First-principles data

an O vacancy with added F near the interface of amorphous HfO2 on amorphous SiO2 (1.5 Å into the amorphous SiO2 from interface 1) was studied in hybrid DFT (HSE06) (remark: one site in one model; a metastable level; this method missed its lab check), where its (+1/0) charge transition level above the VBM of amorphous HfO2 equals 4.85 eV and its (0/-1) charge transition level above the VBM of amorphous HfO2 equals 4.66 eV.
A complex of a Ca substitutional on Al and a N substitutional on O in alpha-Al2O3 [R-3c] (charge -1, spin 1/2, about C1 symmetry, nucleus: Ca with 5 O at 2.07 to 2.29 Å and 1 N at 2.31 Å, part of the defect, 2.31 Å from the atom with the most spin) was studied in hybrid DFT (HSE06), where its calcium-43 NQCC equals -4.43 MHz, its EFG asymmetry (Vxx − Vyy)/Vzz equals 0.25, its net unpaired spin inside the atomic Voronoi polyhedron equals 0.028 electrons, its Ns↑ − Ns↓ in the atom's PAW sphere equals 0.007 electrons, its atomic p spin population ρp (PAW sphere) equals 0.007 electrons and its d-orbital spin population in the atom's PAW sphere equals 0.013 electrons.
Within DFT (PBEsol), Hf on In's site in wurtzite InN [P63mc] (charge +1) (remark: the host's gap nearly or wholly closes in this functional) is found to have a minimum principal value of the onsite force-constant tensor Φii of the hafnium atom of 23.9 eV/Å², a Hf self-force constant in the principal direction of intermediate stiffness of 25.7 eV/Å² and a largest eigenvalue of the on-site force-constant matrix of Hf of 25.7 eV/Å².
Within r2SCAN+rVV10, an F atom (bonded to Hf of the surface) of reacted ClF3 (split into ClF2 (on Hf) and F (on Hf)) on amorphous HfO2 with 6.7 F per nm² (coverage 0.84 per nm²) (remark: one small patch, and a learned potential made the glass; the surface is metastable, as it has a lower form; other products may be lower) is found to have a r(F_ads–Hf_surf) of 2.03 Å and a height above the topmost non-hydrogen atom of the adsorbate-free surface of -1.4 Å.
A complex of a substitutional Au impurity and a substitutional C impurity in c-Si (minimum-energy configuration at every charge state) was studied in DD-r2SCAN (remark: the spin is unsure), where its E(0/-) - E_VBM equals 0.57 eV, its rate of change with pressure of ET − EV for the (0/-1) level equals 2 meV/GPa and its linear pressure coefficient of E_CBM − ε(0/-1) equals -19 meV/GPa.
Interstitial C in Ga3AlP4 [P-43m] (an ordered alloy) was studied in hybrid DFT (HSE06) (remark: a lower state may be missing; this method missed its lab check), where its lowest thermodynamically stable charge state equals -1 e.
gaseous Zr(NMe2)3(OSiH3)⁺ (doublet, cation of: tris(dimethylamido)(siloxo)zirconium) was studied in ωB97X-D3(BJ), where its q_Hirshfeld(Zr) equals 0.79 e, its algebraically smallest sum of Hirshfeld atomic charges over one N(CH₃)₂ ligand equals -0.01 e, its max q_Hirshfeld(NMe2 ligand) equals 0.40 e, its Hirshfeld charge of the OSiH3 ligand equals -0.20 e, its Hirshfeld spin density on Zr equals -0.01 and its algebraically smallest sum of Hirshfeld atomic spin populations over one NMe2 ligand equals 0.02.
a lone Cu adatom on the Sb-alloyed Ta(110) surface, with Sb in 25% of top-layer sites was studied in transition-state theory on PBEsol with r2SCAN+rVV10's prefactor (remark: not checked against measurements; the adatom is metastable, as it's lower once it enters or rearranges the surface; probably depends on the cell's size; the added element's arrangement is assumed; the prefactor is assumed, and may be tenfold off), where its site-exchange rate per path with a top-layer atom, 25 °C equals 1.3 s⁻¹, its site-exchange rate per path with a top-layer atom, 100 °C equals 360 s⁻¹, its site-exchange rate per path with a top-layer atom, 250 °C equals 230000 s⁻¹ and its site-exchange rate per path with a top-layer atom, 400 °C equals 8.1e+06 s⁻¹.
Within HSE06-D3(BJ) on r2SCAN+rVV10 geometries, one F atom on free-standing graphene with one N_4V_2 centre (a divacancy whose 4 rim atoms are N) (at its landing spot on the sheet) (remark: the spin state depends on the k-mesh) is found to have a total magnetic moment of 1 μ_B.
Within collision-limit rate theory on PW6B95-D3(BJ)//ωB97X-D3(BJ), the gas-phase ligand exchange TaH3Cl2 + BH3 → TaH4Cl + BH2Cl (remark: not checked against measurements; no saddle was found, and the real rate may be far lower; the pair may be trapped as a complex) is found to have a log10 of an upper limit on the rate constant (cm³ molecule⁻¹ s⁻¹) at 100 °C in the high-pressure limit of -23.5, a log10 of an upper limit on the rate constant (cm³ molecule⁻¹ s⁻¹) at 200 °C in the high-pressure limit of -20.2, a log10 of an upper limit on the rate constant (cm³ molecule⁻¹ s⁻¹) at 300 °C in the high-pressure limit of -18.1 and a log10 of an upper limit on the rate constant (cm³ molecule⁻¹ s⁻¹) at 400 °C in the high-pressure limit of -16.6.
subsurface interstitial P under the stepped Rh(211) surface (1.4 P atoms/nm², most stable site 2.15 to 4.3 Å deep) was studied in r2SCAN+rVV10 on rescaled rev-vdW-DF2 geometries (remark: the same calculation in rev-vdW-DF2 missed its lab check on pure metals; the slab may have a lower magnetic state; a host atom moved far off its site; metastable, as a structure with a displaced host atom lies lower), where its formation energy of absorbed P from gas-phase PH3 with 3/2 H2(g) as by-product (negative means exothermic) equals 0.39 eV and its E − E(P on surface) equals 3.44 eV.
A Pb substitutional on Sb in stibnite (S3Sb2) (Wyckoff position 4c, coordinated by 6 S at an average distance of 2.84 Å) was studied in DD-RSH-CAM, where its d_min(Pb–S), q = +1 equals 2.82 Å, its magnitude of the Pb displacement from its lattice site for defect charge +1 equals 0.59 Å, its d_min(Pb–S), q = -1 equals 2.81 Å and its magnitude of the Pb displacement from its lattice site for defect charge -1 equals 0.28 Å.